{"formula": "orthorhombic CuCrTiTe4", "sg": "Ima2", "xc": "MACE-MPA-0 (machine-learned potential)", "remark": "doubtful; without LO-TO splitting", "maximum zone-center phonon frequency (no LO-TO splitting) [cm⁻¹]": 219}